| crystal | symmetry | method | formation energy [eV/atom] |
|---|---|---|---|
| Ba2SrBr6 | #139 | r2SCAN+rVV10 | -2.48 |